We ran HSE06 with spin-orbit coupling where it matters, averaged at 300 K, over all directions on argyrodite Cu8SiS6 and found that its average hole effective mass (HSE06) is 1.40 m0.

When ordered Mg0.5Cd0.5S [Pna2_1, no. 33] (carriers: holes) is calculated with HSE06 with spin-orbit coupling where it matters, averaged at 300 K, over all directions, the average hole effective mass (HSE06) is 1.67 m0.

We ran HSE06 with spin-orbit coupling where it matters, averaged at 300 K, over all directions on ordered BeSe0.5S0.5 [P6_3mc, no. 186] (carriers: holes) and found that its average hole effective mass (HSE06) is 0.50 m0.

We ran HSE06 with spin-orbit coupling where it matters, averaged at 300 K, over all directions on PbCd2S3 [Pmn21] (carriers: holes) and found that its average hole effective mass (HSE06) is 0.69 m0.

When Ca3Al2As2P2 [C2/c, no. 15] (carriers: holes) is calculated with HSE06 with spin-orbit coupling where it matters, averaged at 300 K, over all directions, the average hole effective mass (HSE06) is 0.38 m0.

We ran HSE06 with spin-orbit coupling where it matters, averaged at 300 K, over all directions on Mg2InPSe2 [P63mc] (carriers: holes) and found that its average hole effective mass (HSE06) is 1.57 m0.

When ordered Mg0.5Cd0.5Te [I-42d, no. 122] is calculated with HSE06 with spin-orbit coupling where it matters, averaged at 300 K, over all directions, the average hole effective mass (HSE06) is 0.70 m0.

When ordered Mg5.75Zn0.25SbAsN2 [P4/mmm, no. 123] is calculated with HSE06 with spin-orbit coupling where it matters, averaged at 300 K, over all directions, the average hole effective mass (HSE06) is 0.43 m0.

In the lab, SiC (F-43m) shows a hole mass of 0.45 m_e (3C). When 3C-SiC [F-43m, no. 216] is calculated with HSE06 with spin-orbit coupling where it matters, averaged at 300 K, the average hole effective mass (HSE06) is 0.68 m0.

We ran HSE06 with spin-orbit coupling where it matters, averaged at 300 K, over all directions on AgGeH2SI3 [Cc, no. 9] (carriers: holes) and found that its average hole effective mass (HSE06) is 0.63 m0.

When Mg3Be4Te7 [C2] is calculated with HSE06 with spin-orbit coupling where it matters, averaged at 300 K, over all directions, the average hole effective mass (HSE06) is 0.59 m0.

We ran HSE06 with spin-orbit coupling where it matters, averaged at 300 K, over all directions on ZnInAl4As5Te [Pmc21] (carriers: holes) and found that its average hole effective mass (HSE06) is 0.54 m0.

We ran HSE06 with spin-orbit coupling where it matters, averaged at 300 K, over all directions on ordered ZnBe2Se0.5S2.5 [P1, no. 1] and found that its average hole effective mass (HSE06) is 0.73 m0.

When Al2S3 [R-3c] is calculated with HSE06 with spin-orbit coupling where it matters, averaged at 300 K, over all directions, the average hole effective mass (HSE06) is 0.89 m0.

When BaCdTe2 [I4/mcm, no. 140] is calculated with HSE06 with spin-orbit coupling where it matters, averaged at 300 K, over all directions, the average hole effective mass (HSE06) is 0.53 m0.

We ran HSE06 with spin-orbit coupling where it matters, averaged at 300 K, over all directions on CuAl2AsSe2 [I-4m2, no. 119] and found that its average hole effective mass (HSE06) is 0.84 m0.